DFT results

| Formula | System | Theory | Remark | Distance from F to the nearest host atom [Å] | Coordination number of F |
|---|---|---|---|---|---|
| an extra F atom in amorphous Ti35Si22N43 | mean over cells, at the most stable site | r2SCAN meta-GGA | a learned potential made the glass | 2.01 | 2 |
| one additional F atom incorporated in an amorphous Ti<sub>37</sub>Al<sub>27</sub>C<sub>36</sub> matrix | mean over cells, at the most stable site | r2SCAN meta-GGA | a most stable site has a host atom moved to another place, and a lower one may have been missed; a learned potential made the glass | 1.88 | 3 |
| one additional F atom incorporated in an amorphous TiN matrix | mean over cells, at the highest saddle of the easiest endless path | r2SCAN meta-GGA | a learned potential made the glass | 1.98 | 4 |
| one additional F atom incorporated in an amorphous TiSi matrix | mean over cells, at the highest saddle of the easiest endless path | r2SCAN meta-GGA | a learned potential made the glass | 2.00 | 3.7 |
| one additional F atom incorporated in an amorphous WSi<sub>2</sub> matrix | mean over cells, at the highest saddle of the easiest endless path | r2SCAN meta-GGA | a learned potential made the glass | 1.72 | 2 |